Calculated properties

## ordered Cd0.5Zn0.5Te0.75Se0.25 (C2, monoclinic)
r²SCAN+rVV10 results
vib. free energy (50 K): 21 meV atom⁻¹
vib. free energy (100 K): 14 meV atom⁻¹
vib. free energy (200 K): -14 meV atom⁻¹
vib. free energy (298 K): -53 meV atom⁻¹
vib. free energy (600 K): -217 meV atom⁻¹
vib. free energy (1000 K): -495 meV atom⁻¹